rev-vdW-DF2 run on Co(tmeda)(C2H5)Cl adsorbed on Al/Co-terminated CoAl(110), tmeda: tetramethylethylenediamine (remark: the program warned about an electronic state; some starts fell apart, so it may be short-lived) finished: net adsorbate charge (Bader partitioning of the electron density) = -0.90 e, ΔΦ upon adsorption (1 adsorbate per 1.6 nm²) = -1.49 eV, largest harmonic frequency of the adsorbed species = 3063 cm⁻¹
rev-vdW-DF2 run on Co/Si-terminated CoSi(100) with adsorbed CH2CNC finished: net adsorbate charge (Bader partitioning of the electron density) = -1.07 e, ΔΦ upon adsorption (1 adsorbate per 1.17 nm²) = 0.09 eV, largest harmonic frequency of the adsorbed species = 3114 cm⁻¹